First-principles data

| formula | space group | system | functional | remark | result |
|---|---|---|---|---|---|
| clean monoclinic WO3(001) surface | - | etch step HF(g) → F (on 1 W) + H (on 1 O) (HF splitting its H-F bond, starting over W and O), 1.08 nm² cell | ωB97M-V//r2SCAN+rVV10 | not checked against measurements | energy barrier from the adsorbed state 0.17 eV; transition-state energy relative to the separated reactants -0.56 eV; overall energy barrier (largest energy rise from any state to any later state) 0.17 eV |
| GaAl3P4 | P-43m | Sn on Ga's site, an ordered alloy, with the pure elements as reservoirs | rev-vdW-DF2 with HSE06 band edges | not checked against measurements | formation energy for EF in the middle of the band gap 0.97 eV; energetically most favorable charge state, Fermi level halfway between VBM and CBM 1 e |
| supported Re_5 cluster on a single layer of MoS2 | - | lowest form found, unreacted with the surface | GGA-PBEsol | the same calculation in r2SCAN+rVV10 missed its lab check; the intact adatom is only metastable; rests on an intact structure that is metastable against reacting with the surface; the program warned about an electronic state | reaction energy for cluster(N) → cluster(N−1) + isolated adatom, all adsorbed 3.60 eV |
| hydrogen-terminated AlN(0001) surface | - | reaction AlCH3(g) + H* → AlH(CH3)* (insertion in a surface bond) at a surface Al atom, H on three top atoms in four, 1.00 nm² cell | r2SCAN+rVV10 | not checked against measurements | adsorption energy of the reactant before it reacts (negative values mean binding) -3.32 eV; reaction energy ΔE, separated reactants → product -3.01 eV |